formula & space group & functional & result \\
\hline
Ba₂Cu(PO₄)₂ & #12 & r²SCAN+U & mean atomic spin moment of copper including its induced spin density 1 μ_B \\
CoRh₂GeO₆ & #146 & r²SCAN+U & mean atomic spin moment of cobalt including its induced spin density 3 μ_B \\
Li₄CrW₂SbO₁₂ & #1 & r²SCAN+U & mean atomic spin moment of chromium including its induced spin density 3 μ_B \\
monoclinic KGdW₂O₈ & - & DFT-r2SCAN & mean atomic spin moment of gadolinium including its induced spin density 7 μ_B \\
Mg(VO)₂(PO₄)₂ & #5 & r²SCAN+U & mean atomic spin moment of vanadium including its induced spin density 1 μ_B \\
CrTiTaO₆ & #163 & r²SCAN+U & mean atomic spin moment of chromium including its induced spin density 3 μ_B \\
Rb₃Li₂HgF₈ & #164 & DFT-r2SCAN & mean atomic spin moment of mercury including its induced spin density 0.68 μ_B \\
C₃H₉Cl₂CuNO₂ & #14 & r²SCAN+rVV10 & mean atomic spin moment of copper including its induced spin density 1 μ_B \\
Ca2SnIrO6 & P21/c & DFT-r2SCAN & mean atomic spin moment of iridium including its induced spin density 1 μ_B \\
K2RuCl6 & C2/m & r²SCAN+rVV10 & mean atomic spin moment of ruthenium including its induced spin density 2 μ_B \\
Bi2FeAlO6 & R3 & r²SCAN+U & mean atomic spin moment of iron including its induced spin density 5 μ_B \\
C₂₆H₂₈CoN₂O₁₀ & #2 & r²SCAN+rVV10 & mean atomic spin moment of cobalt including its induced spin density 3 μ_B \\
MnVO₄ & #12 & r²SCAN+U & mean atomic spin moment of manganese including its induced spin density 4 μ_B \\
Cu₂Pd₃O₈ & #12 & DFT-r2SCAN & mean atomic spin moment of copper including its induced spin density 0.83 μ_B \\
stibivanite-2O (VSb₂O₅) & - & r²SCAN+U & mean atomic spin moment of vanadium including its induced spin density 1 μ_B \\
VAlB₄ & #71 & DFT-r2SCAN & mean atomic spin moment of vanadium including its induced spin density 0.89 μ_B \\
Ba₂IrO₄ & #123 & DFT-r2SCAN & mean atomic spin moment of iridium including its induced spin density 2.94 μ_B \\
HfZrCo & #69 & DFT-r2SCAN & mean atomic spin moment of cobalt including its induced spin density 0.57 μ_B \\
MgMoF₅ & #15 & r²SCAN+U & mean atomic spin moment of molybdenum including its induced spin density 3 μ_B \\
Ba₄La₂RuSbO₁₂ & #12 & DFT-r2SCAN & mean atomic spin moment of ruthenium including its induced spin density 3 μ_B \\
AgNi₂S₄ & #227 & DFT-r2SCAN & mean atomic spin moment of nickel including its induced spin density 0.50 μ_B \\
Na2BaFeV2O8 & C2/m & r²SCAN+U & mean atomic spin moment of iron including its induced spin density 4 μ_B \\
Cs₃Ag₂ScF₉ & #164 & DFT-r2SCAN & mean atomic spin moment of silver including its induced spin density 0.50 μ_B \\
AgSeO4 & Pnma & DFT-r2SCAN & mean atomic spin moment of silver including its induced spin density 0.60 μ_B \\
Sr2FeTaO6 & Fm-3m & DFT-r2SCAN & mean atomic spin moment of iron including its induced spin density 4.95 μ_B \\
La₂CoGeO₆ & #14 & r²SCAN+U & mean atomic spin moment of cobalt including its induced spin density 3 μ_B \\
Ta₄FeRh & #124 & DFT-r2SCAN & mean atomic spin moment of iron including its induced spin density 0.78 μ_B \\
Cs2NaMo3F12 & R-3m & r²SCAN+U & mean atomic spin moment of molybdenum including its induced spin density 3 μ_B \\
LiAgMnCl4 & Imma & r²SCAN+U & mean atomic spin moment of manganese including its induced spin density 5 μ_B \\
K2TcO4 & C2/m & DFT-r2SCAN & mean atomic spin moment of technetium including its induced spin density 1 μ_B \\
InVCl₂F & #123 & r²SCAN+U & mean atomic spin moment of vanadium including its induced spin density 3 μ_B \\
Na₃AgF₇ & #8 & DFT-r2SCAN & mean atomic spin moment of silver including its induced spin density 1 μ_B \\